ZrGe2SiO8 [Pm]
functional: DFT (PBEsol)
hole effective mass m_h* harmonically averaged over directions: 1.554 mₑ